First-principles data

| Compound | Space group | Case | Functional | Remark | Result | lab value |
|---|---|---|---|---|---|---|
| (100)-oriented Ag1 Ti3 surface | P4/nmm | 7.2 Å thick | HSE03 | doubtful: the cells may differ in a second way, such as a distortion that only some of them made, so their differences needn't come from the stated change | DOS within ~0.2 eV of EF 0.687 states/eV per atom | - |
| (11-20)-oriented Cu2 Ni1 Pd1 surface | R-3m | 3.9 Å thick | PBEsol+SOC | - | DOS within ~0.2 eV of EF 0.973 states/eV per atom; largest local magnetic moment (spin contribution) 0.612 Bohr magnetons; maximum absolute local orbital moment 0.061 Bohr magnetons | - |
| (110)-oriented Cu1 Nb1 Ru2 Ta2 surface | P4mm | 8.5 Å thick | BEEF-vdW | - | DOS within ~0.2 eV of EF 0.690 states/eV per atom | - |
| (001)-oriented Cu1 Zr8 surface | I4/mmm | 4.2 Å thick | r²SCAN | - | DOS within ~0.2 eV of EF 0.991 states/eV per atom | - |
| (100)-oriented Ca2 Pt2 Sn1 surface | Immm | 4.4 Å thick | PBEsol | - | DOS within ~0.2 eV of EF 0.792 states/eV per atom | - |
| (110)-oriented Pt3 Rh1 V2 surface | Pmm2 | 6.6 Å thick | HSE06 | - | DOS within ~0.2 eV of EF 0.588 states/eV per atom | - |
| (100)-oriented ordered W0.75Mo0.25 surface | I4/mmm | 4.5 Å thick | HSE06 | doubtful | DOS within ~0.2 eV of EF 0.650 states/eV per atom | - |
| Ti4NbN4 | I4/m | (100) surface, 10.0 Å film | r2SCAN+rVV10 | - | DOS within ~0.2 eV of EF 0.527 states/eV per atom | - |
| (110)-oriented Al5 Ta1 Ti4 surface | P2/m | 5.2 Å thick | HSE06 | - | DOS within ~0.2 eV of EF 0.590 states/eV per atom | - |
| karelianite (vanadium sesquioxide) | - | - | PBEsol | - | DOS within ~0.2 eV of EF 0.306 states/eV per atom; spin polarization P close to the Fermi level 22.50 %; largest local magnetic moment (spin contribution) 0.863 Bohr magnetons | ordered moment = 1.2 μB (for V) |
| Co3PtNi2 | C2/m | - | LDA | - | DOS within ~0.2 eV of EF 1.215 states/eV per atom; spin polarization P close to the Fermi level -71.67 %; largest local magnetic moment (spin contribution) 1.719 Bohr magnetons | - |
| Cr1 La1 O1 Se2 | C2/m | - | PBEsol | - | DOS within ~0.2 eV of EF 0.087 states/eV per atom; spin polarization P close to the Fermi level 60.45 %; largest local magnetic moment (spin contribution) 2.857 Bohr magnetons | - |
| SrRh2 | P63/mmc | (10-10) surface, 9.3 Å film | HSE06 | - | DOS within ~0.2 eV of EF 0.582 states/eV per atom | - |
| SrMg2PtGa | I4mm | (100) surface, 8.7 Å film | rev-vdW-DF2 | - | DOS within ~0.2 eV of EF 0.563 states/eV per atom | - |
| (001)-oriented Al1 Ge2 La1 surface | Cmcm | 7.1 Å thick | PBEsol | doubtful | DOS within ~0.2 eV of EF 0.354 states/eV per atom | - |
| Pt2AuGa2 | P4/mbm | (100) surface, 7.4 Å film | HSE06 | - | DOS within ~0.2 eV of EF 0.276 states/eV per atom | - |